First-principles data

At the r²SCAN level, an H atom (neighbours Zn at 1.62 Å (which has 3 O), In at 1.90 Å (5 O); nearest O at 2.70 and 2.80 Å) at interstitial H (charge -1; as H on metal; nearest metals Zn at 1.6 Å, In at 1.9 Å, Zn at 2.5 Å, Ga at 3.5 Å and Ga at 3.5 Å) in amorphous InGaZnO4 (remark: such values missed their lab check, which had only other elements; a learned potential made the glass; usually not the lowest form at this charge) shows a quadrupolar coupling C_Q(²H) of 0.082 MHz and an EFG asymmetry parameter η of 0.16.

According to r²SCAN, an H atom (of a hydroxyl; nearest O at 0.968 and 2.37 Å; its O has Zn at 1.92 Å (which has 3 O), Zn at 2.06 Å (4 O), Ga at 2.22 Å (6 O)) at an O vacancy holding two H (charge +2; as one H on metal and a hydroxyl; the missing O was bonded to 1 In, 1 Ga and 2 Zn; nearest metals Zn at 1.9 Å, Zn at 2.0 Å, Ga at 2.2 Å, In at 2.4 Å and Ga at 3.5 Å) in non-crystalline In–Ga–Zn oxide with [In]:[Ga]:[Zn] = 1:4:1 (remark: such values missed their lab check, which had only other elements; a learned potential made the glass; the structure isn't a minimum in HSE06) has a quadrupolar coupling C_Q(²H) of 0.289 MHz and an EFG asymmetry parameter η of 0.03.

At the HSE06 on r2SCAN geometries level, an H atom (neighbours In at 1.75 Å (which has 4 O); nearest O at 2.49 and 2.77 Å) at an O vacancy with one H 2.7 Å away (charge -1; as H on metal; the missing O was bonded to 3 In; the metals nearest to the vacant site are Ga at 1.6 Å, In at 2.1 Å, In at 2.1 Å, In at 2.2 Å and In at 3.9 Å) in non-crystalline In–Ga–Zn oxide with [In]:[Ga]:[Zn] = 10:1:1 (remark: such values missed their lab check, which had only other elements; a learned potential made the glass; it may ionize in a larger cell; metals trap two of the electrons, and in HSE06 such forms are almost never as stable as charge +1) shows a quadrupolar coupling C_Q(²H) of 0.057 MHz and an EFG asymmetry parameter η of 0.08.

According to LAK on r2SCAN geometries, an H atom (neighbours Zn at 1.73 Å (which has 3 O), Zn at 1.74 Å (3 O); nearest O at 2.90 and 2.95 Å) at an O vacancy holding two H (charge +2; as one H on metal and a hydroxyl; the missing O was bonded to 4 Zn; nearest metals Zn at 1.9 Å, Zn at 2.0 Å, Zn at 2.4 Å, Zn at 2.7 Å and Zn at 3.5 Å) in amorphous gallium-zinc oxide (1:5 Ga:Zn) (remark: such values missed their lab check, which had only other elements; a learned potential made the glass) has a quadrupolar coupling C_Q(²H) of 0.040 MHz and an EFG asymmetry parameter η of 0.77.

At the LAK on r2SCAN geometries level, an H atom (of a hydroxyl; nearest O at 1.054 and 1.40 Å; its O has Ga at 1.86 Å (which has 5 O), Ga at 2.02 Å (5 O)) at an O vacancy with two H 2.1 and 4.1 Å away (charge +2; as one H on metal and a hydroxyl; the missing O was bonded to 1 In and 2 Ga; the metals nearest to the vacant site are Ga at 2.4 Å, In at 2.5 Å, Ga at 2.6 Å, In at 3.2 Å and In at 3.3 Å) in non-crystalline In–Ga–Zn oxide with [In]:[Ga]:[Zn] = 3:2:1 (remark: such values missed their lab check, which had only other elements; a learned potential made the glass) shows a quadrupolar coupling C_Q(²H) of 0.092 MHz and an EFG asymmetry parameter η of 0.14.

According to LAK on r2SCAN geometries, an H atom (of a hydroxyl; nearest O at 0.972 and 2.09 Å; its O has Ga at 1.89 Å (which has 4 O), Ga at 1.91 Å (5 O)) at interstitial H (charge -1; as a hydroxyl; nearest metals Ga at 2.5 Å, Ga at 2.6 Å, Ga at 2.8 Å, Ga at 3.0 Å and Ga at 3.2 Å) in amorphous In-Ga oxide (In:Ga = 1:5) (remark: such values missed their lab check, which had only other elements; a learned potential made the glass; metals trap two of the electrons, and in HSE06 such forms are almost never as stable as charge +1; includes a lasting rearrangement of the glass) has a quadrupolar coupling C_Q(²H) of 0.271 MHz and an EFG asymmetry parameter η of 0.09.

At the r²SCAN level, an H atom (neighbours In at 1.98 Å (which has 5 O), In at 2.13 Å (4 O), In at 2.40 Å (4 O); nearest O at 2.59 and 2.71 Å) at an O vacancy holding one H (charge +1; as H on metal; the missing O was bonded to 3 In; nearest metals In at 2.0 Å, In at 2.1 Å, In at 2.4 Å, Ga at 3.1 Å and Zn at 3.3 Å) in non-crystalline In–Ga–Zn oxide with [In]:[Ga]:[Zn] = 2:3:1 (remark: such values missed their lab check, which had only other elements; a learned potential made the glass) shows a quadrupolar coupling C_Q(²H) of -0.025 MHz and an EFG asymmetry parameter η of 0.37.

According to LAK on r2SCAN geometries, an H atom (neighbours Zn at 1.66 Å (which has 3 O), Zn at 1.81 Å (3 O); nearest O at 2.61 and 2.87 Å) at an O vacancy holding one H (charge +1; as H on metal; the missing O was bonded to 1 In and 2 Zn; nearest metals Zn at 1.9 Å, Zn at 1.9 Å, In at 2.8 Å, Ga at 3.2 Å and Ga at 3.4 Å) in non-crystalline In–Ga–Zn oxide with [In]:[Ga]:[Zn] = 1:1:2 (remark: such values missed their lab check, which had only other elements; a learned potential made the glass; the sign means little, as η is near 1) has a quadrupolar coupling C_Q(²H) of 0.039 MHz and an EFG asymmetry parameter η of 0.89.

According to LAK on r2SCAN geometries, an H atom (neighbours Ga at 1.55 Å (which has 4 O), Ga at 2.05 Å (4 O); nearest O at 2.40 and 2.47 Å) at interstitial H (charge -1; as H on metal; nearest metals Ga at 1.6 Å, Ga at 2.1 Å, Ga at 2.5 Å, Ga at 3.0 Å and Ga at 3.7 Å) in amorphous gallium-zinc oxide (5:1 Ga:Zn) (remark: such values missed their lab check, which had only other elements; a learned potential made the glass; usually not the lowest form at this charge; includes a lasting rearrangement of the glass) has a quadrupolar coupling C_Q(²H) of 0.077 MHz and an EFG asymmetry parameter η of 0.27.

According to LAK on r2SCAN geometries, an H atom (neighbours In at 1.85 Å (which has 5 O), In at 2.12 Å (5 O); nearest O at 2.53 and 2.74 Å; H at 2.28 Å) at an O vacancy holding two H (charge 0; as two H on metals; the missing O was bonded to 3 Ga; nearest metals Ga at 1.6 Å, Ga at 2.1 Å, Ga at 2.4 Å, In at 3.3 Å and Ga at 3.4 Å) in amorphous indium-gallium oxide (1:1 In:Ga) (remark: such values missed their lab check, which had only other elements; a learned potential made the glass; includes a lasting rearrangement of the glass) has a quadrupolar coupling C_Q(²H) of 0.037 MHz and an EFG asymmetry parameter η of 0.70.

At the r²SCAN level, an H atom (neighbours Ga at 1.56 Å (which has 3 O); nearest O at 2.79 and 2.82 Å) at an O vacancy holding one H (charge +1; as H on metal; the missing O was bonded to 3 Ga; nearest metals Ga at 1.9 Å, Ga at 2.2 Å, Ga at 2.2 Å, Ga at 3.2 Å and Ga at 3.4 Å) in glassy Ga2O3 (remark: such values missed their lab check, which had only other elements; a learned potential made the glass) shows a quadrupolar coupling C_Q(²H) of 0.078 MHz and an EFG asymmetry parameter η of 0.09.

According to r²SCAN, an H atom (of a hydroxyl; nearest O at 0.967 and 2.63 Å; its O has Zn at 2.04 Å (which has 4 O), Ga at 2.15 Å (5 O), In at 2.31 Å (5 O)) at interstitial H (charge -1; as a hydroxyl; nearest metals Zn at 2.5 Å, Zn at 2.6 Å, Ga at 2.7 Å, In at 2.7 Å and In at 2.8 Å) in non-crystalline In–Ga–Zn oxide with [In]:[Ga]:[Zn] = 5:1:6 (remark: such values missed their lab check, which had only other elements; a learned potential made the glass; it may ionize in a larger cell; metals trap two of the electrons, and in HSE06 such forms are almost never as stable as charge +1; includes a lasting rearrangement of the glass) has a quadrupolar coupling C_Q(²H) of 0.296 MHz and an EFG asymmetry parameter η of 0.03.

At the HSE06 on r2SCAN geometries level, an H atom (neighbours Zn at 1.66 Å (which has 3 O), Zn at 1.72 Å (5 O); nearest O at 2.39 and 2.65 Å) at interstitial H (charge -1; as H on metal; nearest metals Zn at 1.7 Å, Zn at 1.7 Å, Zn at 2.6 Å, Zn at 2.7 Å and Zn at 2.9 Å) in amorphous indium-zinc oxide (1:2 In:Zn) (remark: such values missed their lab check, which had only other elements; a learned potential made the glass; usually not the lowest form at this charge; includes a lasting rearrangement of the glass) shows a quadrupolar coupling C_Q(²H) of -0.041 MHz and an EFG asymmetry parameter η of 0.84.

At the HSE06 on r2SCAN geometries level, an H atom (neighbours Ga at 1.55 Å (which has 4 O); nearest O at 2.75 and 2.82 Å; H at 2.13 Å) at an O vacancy holding two H (charge +2; as one H on metal and a hydroxyl; the missing O was bonded to 2 In and 1 Ga; nearest metals Ga at 1.9 Å, In at 2.7 Å, Ga at 3.0 Å, Ga at 3.2 Å and In at 3.4 Å) in amorphous In-Ga oxide (In:Ga = 1:2) (remark: such values missed their lab check, which had only other elements; a learned potential made the glass) shows a quadrupolar coupling C_Q(²H) of 0.075 MHz and an EFG asymmetry parameter η of 0.04.

According to LAK on r2SCAN geometries, an H atom (of a hydroxyl; nearest O at 1.008 and 1.65 Å; its O has Ga at 2.00 Å (which has 4 O), Zn at 2.01 Å (4 O), Ga at 2.19 Å (3 O)) at interstitial H (charge -1; as a hydroxyl; nearest metals Ga at 2.5 Å, Zn at 2.5 Å, Ga at 2.5 Å, Ga at 2.7 Å and Ga at 2.8 Å) in amorphous gallium-zinc oxide (2:1 Ga:Zn) (remark: such values missed their lab check, which had only other elements; a learned potential made the glass; metals trap two of the electrons) has a quadrupolar coupling C_Q(²H) of 0.174 MHz and an EFG asymmetry parameter η of 0.10.

At the r²SCAN level, an H atom (of a hydroxyl; nearest O at 0.966 and 2.50 Å; its O has Ga at 1.87 Å (which has 4 O), Zn at 2.00 Å (4 O)) at interstitial H (charge +1; as a hydroxyl; nearest metals Ga at 2.4 Å, Zn at 2.6 Å, Ga at 3.2 Å, Zn at 3.4 Å and Zn at 3.6 Å) in amorphous gallium-zinc oxide (1:1 Ga:Zn) (remark: such values missed their lab check, which had only other elements; a learned potential made the glass; includes a lasting rearrangement of the glass) shows a quadrupolar coupling C_Q(²H) of 0.301 MHz and an EFG asymmetry parameter η of 0.06.

At the HSE06 on r2SCAN geometries level, an H atom (of a hydroxyl; nearest O at 0.974 and 1.93 Å; its O has Ga at 2.11 Å (which has 6 O), In at 2.27 Å (6 O), In at 2.57 Å (6 O)) at interstitial H (charge +1; as a hydroxyl; nearest metals Ga at 2.4 Å, In at 2.6 Å, In at 2.7 Å, In at 2.8 Å and In at 3.1 Å) in amorphous indium-gallium oxide (3:1 In:Ga) (remark: such values missed their lab check, which had only other elements; a learned potential made the glass) shows a quadrupolar coupling C_Q(²H) of 0.270 MHz and an EFG asymmetry parameter η of 0.02.

At the LAK on r2SCAN geometries level, an H atom (of a hydroxyl; nearest O at 0.965 and 2.69 Å; its O has Zn at 2.13 Å (which has 5 O), In at 2.21 Å (6 O), Zn at 2.21 Å (5 O)) at interstitial H (charge -1; as a hydroxyl; nearest metals In at 2.7 Å, Zn at 2.7 Å, Zn at 2.7 Å, Ga at 2.9 Å and Zn at 3.0 Å) in amorphous In-Ga-Zn oxide (In:Ga:Zn = 2:1:2) (remark: such values missed their lab check, which had only other elements; a learned potential made the glass; metals trap two of the electrons, and in HSE06 such forms are almost never as stable as charge +1; includes a lasting rearrangement of the glass) shows a quadrupolar coupling C_Q(²H) of 0.311 MHz and an EFG asymmetry parameter η of 0.04.

According to HSE06 on r2SCAN geometries, an H atom (neighbours In at 1.95 Å (which has 5 O), In at 1.97 Å (5 O); nearest O at 2.59 and 2.67 Å) at an O vacancy holding one H (charge +1; as H on metal; the missing O was bonded to 4 In; nearest metals In at 2.2 Å, In at 2.2 Å, In at 2.5 Å, In at 2.6 Å and Ga at 3.6 Å) in amorphous In-Ga oxide (In:Ga = 2:1) (remark: such values missed their lab check, which had only other elements; a learned potential made the glass) has a quadrupolar coupling C_Q(²H) of -0.032 MHz and an EFG asymmetry parameter η of 0.85.

According to LAK on r2SCAN geometries, an H atom (of a hydroxyl; nearest O at 1.002 and 1.60 Å; its O has Zn at 1.98 Å (which has 3 O), Zn at 2.02 Å (4 O), Zn at 2.34 Å (6 O)) at interstitial H (charge -1; as a hydroxyl; nearest metals Zn at 2.4 Å, Zn at 2.5 Å, Zn at 2.7 Å, Zn at 2.8 Å and Zn at 2.8 Å) in amorphous indium-zinc oxide (1:5 In:Zn) (remark: such values missed their lab check, which had only other elements; a learned potential made the glass; it may ionize in a larger cell; metals trap two of the electrons, and in HSE06 such forms are almost never as stable as charge +1) has a quadrupolar coupling C_Q(²H) of 0.186 MHz and an EFG asymmetry parameter η of 0.07.